First-principles data

ZB InP, point defect Au_In, net spin 2 μB at charge 0 and 1 μB at charge -1; DD-r2SCAN (remark: the spin is unsure); offset ΔQ of the potential energy curve minima for charge states 0 and -1: 2.91 amu^½ Å; maximum atomic displacement between charge states 0 and -1: 0.12 angstrom
4H-SiC, As_Si-V_C, on the hexagonal site of C and the hexagonal site of Si, net spin 0 μB at charge +1 and 1 μB at charge 0; r²SCAN; offset ΔQ of the potential energy curve minima for charge states +1 and 0: 1.82 amu^½ Å; maximum atomic displacement between charge states +1 and 0: 0.20 angstrom
β-Si3N4 (space group P63/m), point defect S_N, on the N site with 3 Si neighbours at a mean 1.74 Å, net spin 1 μB at charge -2 and 0 μB at charge -3, in a metastable form at charge -2; HSE (remark: it has rearranged away from the named sites; one charge is never the lowest (negative U)); offset ΔQ of the potential energy curve minima for charge states -2 and -3: 4.19 amu^½ Å; maximum atomic displacement between charge states -2 and -3: 0.57 angstrom
beta-Ga2O3, V_O-V_O, on the O site with 3 Ga neighbours at a mean 1.91 Å and the O site with 4 Ga neighbours at a mean 2.01 Å, net spin 1 μB at charge +3 and 0 μB at charge +2, in a metastable form at charge +2; r²SCAN (remark: one charge is never the lowest (negative U); the pair isn't bound at some charges); offset ΔQ of the potential energy curve minima for charge states +3 and +2: 5.17 amu^½ Å; maximum atomic displacement between charge states +3 and +2: 0.53 angstrom
Si2N2O (space group Cmc21), Sn on Si's site, net spin 1 μB at charge -1 and 0 μB at charge -2; r²SCAN (remark: one charge is never the lowest (negative U)); offset ΔQ of the potential energy curve minima for charge states -1 and -2: 5.30 amu^½ Å; maximum atomic displacement between charge states -1 and -2: 0.85 angstrom
cubic ZnS, point defect Sn_Zn, net spin 0 μB at charge +2 and 1 μB at charge +1; DD-r2SCAN; offset ΔQ of the potential energy curve minima for charge states +2 and +1: 2.28 amu^½ Å; maximum atomic displacement between charge states +2 and +1: 0.15 angstrom
near-interfacial V_N in an amorphous Al2O3/Si3N4 bilayer, both layers amorphous, 0.2 Å into the amorphous Si3N4 from interface 2, at a site bonded to 2 Al + 2 Si; HSE (remark: one site in one model; the defect moves or rebonds away from this site; includes a wider rearrangement of the stack; not converged with the cell's size; this method missed its lab check; includes rebonding); total mass-weighted displacement, +3/0: 22.0 amu^½ Å
zinc-blende Si0.5Ge0.5 (space group F-43m), point defect B_i, an ordered alloy, net spin 0 μB at charge +1 and 1 μB at charge 0, in a metastable form at charge +1; DD-r2SCAN (remark: one charge is never the lowest (negative U)); offset ΔQ of the potential energy curve minima for charge states +1 and 0: 3.15 amu^½ Å; maximum atomic displacement between charge states +1 and 0: 0.35 angstrom
wurtzite GaN (space group P63mc), Na on Ga's site, net spin 3 μB at charge +1 and 2 μB at charge 0; HSE (remark: the spin is unsure); offset ΔQ of the potential energy curve minima for charge states +1 and 0: 1.65 amu^½ Å; maximum atomic displacement between charge states +1 and 0: 0.12 angstrom
hexagonal La2O3 (space group P-3m1), interstitial H, net spin 1 μB at charge 0 and 0 μB at charge -1, in a metastable form at charge 0; HISS (remark: one charge is never the lowest (negative U)); offset ΔQ of the potential energy curve minima for charge states 0 and -1: 3.43 amu^½ Å; maximum atomic displacement between charge states 0 and -1: 0.10 angstrom
zinc-blende GaAs, point defect P_Ga, net spin 0 μB at charge +2 and 1 μB at charge +1; HSE; offset ΔQ of the potential energy curve minima for charge states +2 and +1: 2.10 amu^½ Å; maximum atomic displacement between charge states +2 and +1: 0.10 angstrom
InGaZnO4 (space group P2/m), point defect Se_O, with its cations ordered, on the O site with 1 Ga + 3 In neighbours at a mean 2.15 Å, net spin 1 μB at charge +3 and 0 μB at charge +2, in a metastable form at charge +2; HSE (remark: it has rearranged away from the named sites; one charge is never the lowest (negative U); an unsure charge correction); offset ΔQ of the potential energy curve minima for charge states +3 and +2: 8.81 amu^½ Å; maximum atomic displacement between charge states +3 and +2: 0.79 angstrom